Computed values

formula; system; method; remark; ΔE_mix vs. isostructural 2D GeBiSbSe4 and 2D SnBiSbSe4 [meV/atom]
SnGe2Bi3Sb3Se12; 2D sheet; MACE-MPA-0 (machine-learned potential); doubtful: the cell and its end members may not have kept one structure; -0.928